amorphous InGaZnO4, 13 O atoms (those within 4 Å of the defect) at an O vacancy (charge 0; the missing O was bonded to 1 In and 3 Zn; nearest metals In at 1.6 Å, Zn at 1.8 Å, Zn at 2.2 Å, Zn at 2.6 Å and In at 3.2 Å) | r²SCAN (remark: not checked against measurements; a learned potential made the glass) | average defect-induced change in the initial-state O 1s binding energy of the same atoms: 0.07 eV